## FeTa5 in P4/mmm
PBEsol results
mean atomic volume: 16.4 Å^3/atom

## Co3NbS4 in P-43m
SCAN results
remark: not the ground state; doubtful: it includes the strain energy of another functional's geometry
formation energy: -0.59 eV/atom

## chalcopyrite copper gallium telluride, +2% uniaxial strain along [100]
PBEsol results
lowest Γ-point phonon frequency excluding acoustic modes (imaginary reported as negative): 55.82 1/cm

## RbGaTe2 in I4/mcm
CAM-B3LYP results
calculated Eg^dir: 4.635 eV

## Ga3AlAsSb3 in Pmm2
HSE06 results
mean atomic volume: 27.4 Å^3/atom

## W6TiHf in Cmmm
MACE-MPA-0 (machine-learned potential) results
lowest Γ-point phonon frequency excluding acoustic modes (imaginary reported as negative): 123.7 1/cm

## K2NaYI6 in R3
PBEsol results
formation energy: -1.59 eV/atom

## Al3PdCo2 in P4/mmm
MACE-MPA-0 (machine-learned potential) results
mean atomic volume: 12.5 Å^3/atom

## GaNi2La in R-3m
r²SCAN-L results
formation energy: -0.53 eV/atom

## Y2GaBP4 in Pm
PET-OMat-S (machine-learned potential) results
remark: without LO-TO splitting
highest optical phonon frequency at Γ: 632 1/cm

## Ti3S2Te4 in P3m1, at 2 GPa
LDA results
electronic density of states near the Fermi level (within about 0.2 eV): 0.447 states/eV per atom

## T′-La2CuO4 in I4/mmm, +1% biaxial strain in the (110) plane
HSE06 results
calculated band gap: 0.00 eV

## SnLa2SrO6 in R3
PBEsol results
remark: without LO-TO splitting
highest optical phonon frequency at Γ: 576 1/cm

## Zn2HgCd3Te6 in P3m1, at 1.5 GPa
HISS+SOC results
mean atomic volume: 31.6 Å^3/atom

## delafossite AgInO2 in R-3m, +2.4% uniaxial strain along [1-100]
PET-OMat-S (machine-learned potential) results
lowest Γ-point phonon frequency excluding acoustic modes (imaginary reported as negative): 79.80 1/cm

## InGa5As3Sb3 in P3m1, +1.6% biaxial strain in the (0001) plane
PET-MAD-S 1.6 (machine-learned potential) results
mean atomic volume: 27.5 Å^3/atom